{"compound": "Au3Al2", "space_group": "R-3m", "system": "neutral Au self-interstitial (Au_i), supercell size: 35 atoms, chemical potential limit: Au-rich", "method": "DFT (PBEsol)", "formation energy [eV]": 1.6}
{"compound": "TiPbO4", "space_group": "I4_1md", "system": "neutral O vacancy defect (v_O) (next to 1 Pb and 2 Ti), 24-atom cell, chemical potentials of the pure elements", "method": "DFT (PBEsol)", "remark": "doubtful: the cell's symmetry or starting geometry may have kept it from a lower structure", "formation energy [eV]": 1.3}
{"compound": "ZrNbZn6", "space_group": "P4/mmm", "system": "neutral Zr vacancy, 32-atom cell, from the pure elements", "method": "r2SCAN meta-GGA", "formation energy [eV]": 3.0}
{"compound": "PdTl2F5", "space_group": "P4/mmm", "system": "neutral F self-interstitial (F_i), 32-atom cell, chemical potentials of the pure elements", "method": "SevenNet-l3i5 (machine-learned potential)", "formation energy [eV]": -1.8}
{"compound": "ordered Sc0.5In0.5N", "space_group": "Pmmm", "system": "neutral N vacancy defect (v_N) (next to 2 In and 4 Sc), 24-atom cell, chemical potentials of the pure elements", "method": "DFT-LDA", "remark": "doubtful: it includes the strain energy of another functional's geometry", "formation energy [eV]": 3.2}
{"compound": "YGaAl6N8", "space_group": "P-42m", "system": "neutral N vacancy defect (v_N) (next to 3 Al and 1 Y), 32-atom cell, chemical potentials of the pure elements", "method": "MACE-MPA-0 (machine-learned potential)", "formation energy [eV]": 4.1}
{"compound": "InGa5Te3Se3", "system": "neutral Se vacancy (site 1 of 3) in a sheet, 36-atom cell, from the pure elements", "method": "HSE06 hybrid DFT", "remark": "doubtful: it includes the strain energy of another functional's geometry", "formation energy [eV]": 2.8}
{"compound": "Sc2CrSbO8", "space_group": "Cmmm", "system": "neutral Sc vacancy defect (v_Sc), 24-atom cell, chemical potentials of the pure elements", "method": "DFT-LDA", "remark": "doubtful: it includes the strain energy of another functional's geometry", "formation energy [eV]": 12.8}
{"compound": "Au4In10Bi", "space_group": "P-1", "system": "neutral B interstitial (B_i), 30-atom cell, chemical potentials of the pure elements", "method": "HSE06 hybrid DFT", "remark": "doubtful: it includes the strain energy of another functional's geometry", "formation energy [eV]": 2.6}
{"compound": "Hf2ZrTiO8", "space_group": "P-42m", "system": "neutral Hf vacancy defect (v_Hf), 24-atom cell, chemical potentials of the pure elements", "method": "optB86b-vdW", "remark": "doubtful: it includes the strain energy of another functional's geometry", "formation energy [eV]": 17.1}
{"compound": "CsMg3CdAs3", "space_group": "Pmm2", "system": "neutral Mg-on-Cd antisite (Mg_Cd), 32-atom cell, chemical potentials of the pure elements", "method": "PBEsol+D3", "remark": "doubtful: it includes the strain energy of another functional's geometry", "formation energy [eV]": -0.8}
{"compound": "PdPt3Ge2", "space_group": "Pmc2_1", "system": "neutral Pt vacancy defect (v_Pt) (site 1 of 3), 24-atom cell, chemical potentials of the pure elements", "method": "r2SCAN+SOC", "remark": "doubtful: it includes the strain energy of another functional's geometry", "formation energy [eV]": 0.7}
{"compound": "Pt2CuGa3", "space_group": "R-3c", "system": "neutral Pt vacancy defect (v_Pt), 24-atom cell, chemical potentials of the pure elements", "method": "SevenNet-0 (machine-learned potential)", "formation energy [eV]": 2.1}
{"compound": "La2Rh4AuAs3", "space_group": "P-4m2", "system": "neutral Rh self-interstitial (Rh_i), 30-atom cell, chemical potentials of the pure elements", "method": "PET-MAD-S 1.6 (machine-learned potential)", "formation energy [eV]": 1.5}
{"compound": "Nb5Ga2Sb", "space_group": "I4/mcm", "system": "neutral Nb vacancy defect (v_Nb) (4-fold site), 32-atom cell, chemical potentials of the pure elements", "method": "PET-OMat-S (machine-learned potential)", "formation energy [eV]": 2.4}
{"compound": "ordered Ge0.5Si0.5O2", "space_group": "P-42_1m", "system": "neutral O self-interstitial (O_i), 24-atom cell, chemical potentials of the pure elements", "method": "LAK", "remark": "doubtful: it includes the strain energy of another functional's geometry", "formation energy [eV]": 4.8}
{"compound": "Mo2Se3Te", "space_group": "P3m1", "system": "neutral Se vacancy (site 1 of 3), 24-atom cell, from the pure elements", "method": "LAK", "remark": "doubtful: it includes the strain energy of another functional's geometry", "formation energy [eV]": 2.7}
{"compound": "Y2PTe", "space_group": "R-3m", "system": "neutral Te vacancy defect (v_Te), 28-atom cell, chemical potentials of the pure elements", "method": "PET-MAD-S 1.6 (machine-learned potential)", "formation energy [eV]": 3.7}
{"compound": "Ta6W5Mo", "space_group": "Immm", "system": "neutral Ta vacancy defect (v_Ta) (next to 1 Mo and 7 W), 24-atom cell, chemical potentials of the pure elements", "method": "OFR2", "remark": "doubtful: it includes the strain energy of another functional's geometry", "formation energy [eV]": 5.0}
{"compound": "Mg2InN", "space_group": "R-3m", "system": "neutral In vacancy defect (v_In), 28-atom cell, chemical potentials of the pure elements", "method": "HSE06 hybrid DFT", "remark": "doubtful: it includes the strain energy of another functional's geometry", "formation energy [eV]": 0.6}
{"compound": "NbCo7", "space_group": "Fm-3m", "system": "neutral Nb vacancy defect (v_Nb), supercell size: 32 atoms, chemical potential limit: Nb-rich", "method": "DFT (PBEsol)", "formation energy [eV]": 2.1}
{"compound": "CaYNi2As2", "space_group": "P-3m1", "system": "neutral Ca vacancy, 24-atom cell, from the pure elements", "method": "PET-OMAD-S (machine-learned potential)", "formation energy [eV]": 3.6}
{"compound": "Ti4CoCu3", "space_group": "I4mm", "system": "neutral Ti vacancy defect (v_Ti) (site 1 of 3), 32-atom cell, chemical potentials of the pure elements", "method": "HSE06 hybrid DFT", "remark": "doubtful: it includes the strain energy of another functional's geometry", "formation energy [eV]": 3.8}
{"compound": "Ba2In2O5", "space_group": "C2/c", "system": "neutral Ba vacancy (site 2 of 2), 36-atom cell, from the pure elements", "method": "r2SCAN meta-GGA", "formation energy [eV]": 8.9}